DFT results

Pt(100)–single-layer Bi2Se3 interface by r²SCAN+rVV10 with HSE06 band edges (remark: the sheet didn't stay whole; this method failed a lab check: a barrier's change between two contacts, against spectra) => Φ_Bp 1.39 eV
K(111) (Im-3m) on top of BN(0001) (P63/mmc) by r²SCAN+rVV10 with HSE06 band edges (remark: this method failed a lab check: a barrier's change between two metals on one substrate) => Φ_Bn 0.53 eV, Φ_Bp 4.99 eV